Benchmark for Co2Si (Pnma)

### Formation energy
| source | value | notes |
|---|---|---|
| lab | -115.4 kJ/mol, or -0.3987 eV/atom | formation enthalpy |
| r²SCAN0 | -0.193 eV/atom | calculated |
| r²SCAN+D4 | -0.351 eV/atom | calculated |
| r2SCAN | -0.316 eV/atom | calculated |
| LDA | -0.584 eV/atom | calculated |
| revTPSS | -0.536 eV/atom | calculated |
| PBE | -0.444 eV/atom | calculated |
| PBEsol | -0.536 eV/atom | calculated |
| vdW-DF2 | -0.186 eV/atom | calculated |
| PET-OMat (a learned potential that was trained on PBE), at its own relaxed structure and not DFT's | -0.46 eV/atom | calculated |
| RPBE | -0.396 eV/atom | calculated |
| HSE06 | -0.211 eV/atom | calculated |
| rev-vdW-DF2 | -0.443 eV/atom | calculated |
| PBE0 | -0.224 eV/atom | calculated |
| HSE06+D3 | -0.323 eV/atom | calculated |